Simulation summary

[transition-state theory on r²SCAN+rVV10] amorphous Si3N4 with 4.3 NH2 and 4.3 NH per nm², reaction Ru(PhEt)(Et-chd) → Ru(PhEt)* + Et-chd (Ru(PhEt)(Et-chd) = (1-ethyl-1,4-cyclohexadiene)(ethylbenzene)ruthenium) at a full inhibitor layer of acetic acid (bound by AcOH + NH2* → C2H3O2* + NH3; 4.3 per nm²), less one molecule per cell,, 1.16 nm² cell, gas at 10 Pa (remark: not checked against measurements; crowded by its periodic images; from a constrained structure, not a true saddle; its edge-sharing tetrahedra may be unusually reactive; one patch of a glass that a learned potential made; the slab has a lower form; with estimated vibrations): Arrhenius activation energy referenced to the adsorbed state at 250 °C = 1.94 eV, log10(ν / s⁻¹) of the reaction out of the adsorbed state at 250 °C = 16.0, decadic logarithm of the rate coefficient in s⁻¹ for reaction out of the adsorbed state at 250 °C = -2.7
[transition-state theory on optB88-vdW//r²SCAN+rVV10] OH-terminated amorphous Al2O3 (7.2 OH nm⁻²), reaction O-H* + MoO2Br2 → O-MoO2Br* + HBr at a full inhibitor layer of bis(dimethylamino)dimethylsilane (bound by SiMe2(NMe2)2 + H* → SiC4H12N* + C2H7N; 1.8 per nm²), less one molecule per cell,, 1.11 nm² supercell, gas pressure 10 Pa (remark: not checked against measurements; one patch of a glass that a learned potential made; the slab has a lower form; with estimated vibrations): Arrhenius activation energy referenced to the adsorbed state at 400 °C = 0.68 eV, decadic logarithm of the rate coefficient in s⁻¹ for reaction out of the adsorbed state at 400 °C = 8.1, log10 of the reverse rate constant in s⁻¹ at 400 °C = 8.6, E_a for desorption of the gaseous product (Arrhenius, 400 °C) = 0.33 eV, base-10 logarithm of the product desorption rate constant in s⁻¹ at 400 °C = 12.3, log10 of the reactive sticking probability at 400 °C = -0.1
[transition-state theory on r²SCAN+rVV10] clean (0001) facet of Ru, reaction AlEt3 → AlEt2* + Et* (AlEt3 = triethylaluminium) at a full inhibitor layer of (dimethylamino)trimethylsilane (bound by SiMe3(NMe2) → SiC5H14N* + ½ H2; 1.9 per nm²), less one molecule per cell,, 1.57 nm² supercell, gas pressure 10 Pa (remark: not checked against measurements; with estimated vibrations): Arrhenius activation energy referenced to the adsorbed state at 250 °C = 0.16 eV, log10(ν / s⁻¹) of the reaction out of the adsorbed state at 250 °C = 13.0, decadic logarithm of the rate coefficient in s⁻¹ for reaction out of the adsorbed state at 250 °C = 11.5, log10 of the gross forward rate per site in s⁻¹ at 250 °C, not corrected for the reverse reaction = 4.3
[transition-state theory on ωB97M-V//r²SCAN+rVV10] dehydrated surface of amorphous SiO2 bearing strained, exposed Si centers and 1.4 free OH groups per square nanometer, reaction O-H* + HfCl4 → O-HfCl3* + HCl at a full inhibitor layer of aniline (bound by aniline → C6H6N* + H*; 1.4 per nm²), 1.45 nm² supercell, gas pressure 10 Pa (remark: not checked against measurements; one patch of a glass that a learned potential made; the slab has a lower form; with estimated vibrations): Arrhenius activation energy referenced to the adsorbed state at 250 °C = 0.71 eV, decadic logarithm of the rate coefficient in s⁻¹ for reaction out of the adsorbed state at 250 °C = 6.3, log10 of the reverse rate constant in s⁻¹ at 250 °C = 7.7, E_a for desorption of the gaseous product (Arrhenius, 250 °C) = 0.45 eV, base-10 logarithm of the product desorption rate constant in s⁻¹ at 250 °C = 11.0, log10 of the reactive sticking probability at 250 °C = 0.0
[transition-state theory on rev-vdW-DF2//r²SCAN+rVV10] amorphous HfO2 with 6.7 OH per nm², reaction OH* + Si(nBu)(OH)3 → C4H11O3Si* + H2O (Si(nBu)(OH)3 = butyltrihydroxysilane), 1.19 nm² cell, gas at 10 Pa (remark: this method missed its lab check on sticking probabilities; a lower path may exist; one patch of a glass that a learned potential made; with estimated vibrations): Arrhenius activation energy referenced to the adsorbed state at 250 °C = 0.41 eV, decadic logarithm of the rate coefficient in s⁻¹ for reaction out of the adsorbed state at 250 °C = 8.8, log10 of the reverse rate constant in s⁻¹ at 250 °C = 8.0, log10 of the reactive sticking probability at 250 °C = 0.0
[transition-state theory on r²SCAN+rVV10] bare W(110), reaction HfCp(NMe2)3 → C11H22HfN3* + H* (by C-H scission; HfCp(NMe2)3 = (cyclopentadienyl)tris(dimethylamido)hafnium) at a full inhibitor layer of hexafluoroacetylacetone (enol) (bound by Hhfac → C5HO2F6* + ½ H2; 2.0 per nm²), less one molecule per cell,, 1.48 nm² cell, gas at 10 Pa (remark: not checked against measurements; an unconfirmed saddle; with estimated vibrations): Arrhenius activation energy referenced to the adsorbed state at 250 °C = 1.07 eV, log10(ν / s⁻¹) of the reaction out of the adsorbed state at 250 °C = 13.1, decadic logarithm of the rate coefficient in s⁻¹ for reaction out of the adsorbed state at 250 °C = 2.8, log10 of the reverse rate constant in s⁻¹ at 250 °C = -1.0, log10 of the reactive sticking probability at 250 °C = 0.0
[transition-state theory on rev-vdW-DF2//r²SCAN+rVV10] bare TiN(100), reaction MoF6 → MoF6* (between the inhibitors) at a full inhibitor layer of ethanol (bound by EtOH → C2H5O* + ½ H2; 6.7 per nm²), 1.78 nm² cell, gas at 10 Pa (remark: not checked against measurements; each molecule is taken to wait as the bound ion; from a constrained structure, not a true saddle; its electronic state is in doubt; the adsorbed precursor is ionized, so this holds only at about one per cell; the top may be a constrained point on the way into the layer; with estimated vibrations): Arrhenius activation energy referenced to the adsorbed state at 400 °C = 1.30 eV, decadic logarithm of the rate coefficient in s⁻¹ for reaction out of the adsorbed state at 400 °C = 2.4, log10 of the gross forward rate per site in s⁻¹ at 400 °C, not corrected for the reverse reaction = -0.4
[transition-state theory on r²SCAN+rVV10] clean (111) facet of Cu, reaction Hf(OtBu)4 → C16H35HfO4* + H* (by C-H scission; Hf(OtBu)4 = tetrakis(tert-butoxo)hafnium) at a full inhibitor layer of 3-hexyne (bound by hexyne → C6H9* + ½ H2; 2.7 per nm²), less one molecule per cell,, 1.48 nm² supercell, gas pressure 10 Pa (remark: not checked against measurements; the inhibitors move aside, over an unknown barrier; with estimated vibrations): Arrhenius activation energy referenced to the adsorbed state at 250 °C = 1.55 eV, log10(ν / s⁻¹) of the reaction out of the adsorbed state at 250 °C = 11.6, decadic logarithm of the rate coefficient in s⁻¹ for reaction out of the adsorbed state at 250 °C = -3.3, log10 of the reverse rate constant in s⁻¹ at 250 °C = 3.4, log10 of the reactive sticking probability at 250 °C = -15.2
[transition-state theory on rev-vdW-DF2//r²SCAN+rVV10] clean (110) facet of Mo, reaction Ru(tmm)(CO)3 → C7H5O3Ru* + H* (by C-H scission; Ru(tmm)(CO)3 = tricarbonyl(trimethylenemethane)ruthenium) at a full inhibitor layer of trimethoxy(propyl)silane (bound by Si(nPr)(OMe)3 → SiC5H13O2* + CH2O* + ½ H2; 2.0 per nm²), 1.54 nm² supercell, gas pressure 10 Pa (remark: not checked against measurements; an unconfirmed saddle; with estimated vibrations): Arrhenius activation energy referenced to the adsorbed state at 250 °C = 0.67 eV, decadic logarithm of the rate coefficient in s⁻¹ for reaction out of the adsorbed state at 250 °C = 4.2, log10 of the reverse rate constant in s⁻¹ at 250 °C = 6.9, log10 of the reactive sticking probability at 250 °C = -8.8
[transition-state theory on rev-vdW-DF2//r²SCAN+rVV10] Si(100)-(2×1), with one OH and one H on each dimer, and every OH on the same side of the row, reaction OH* + BuSH → SBu* + H2O (BuSH = butanethiol), 1.18 nm² cell, gas at 10 Pa (remark: this method missed its lab check on sticking probabilities): Arrhenius activation energy referenced to the adsorbed state at 250 °C = 1.00 eV, decadic logarithm of the rate coefficient in s⁻¹ for reaction out of the adsorbed state at 250 °C = 2.3, log10 of the reverse rate constant in s⁻¹ at 250 °C = 3.1, log10 of the reactive sticking probability at 250 °C = -10.4